amorphous InGaZnO4 with a low mass density of 5.53 g cm⁻³, O atom (of a hydroxyl; neighbours Ga at 1.95 Å (which has 4 O), Zn at 2.07 Å (5 O), Zn at 2.36 Å (5 O); H at 0.968 Å; 0.97 Å from the defect) at interstitial H (charge +1; as a hydroxyl; nearest metals Ga at 2.3 Å, Zn at 2.6 Å, Zn at 2.9 Å, Zn at 3.6 Å and Zn at 3.6 Å)
functional: HSE06 on r2SCAN geometries
remark: such values missed their lab check; a learned potential made the glass; includes a lasting rearrangement of the glass
oxygen-17 quadrupolar coupling C_Q: -6.46 MHz
ηQ: 0.42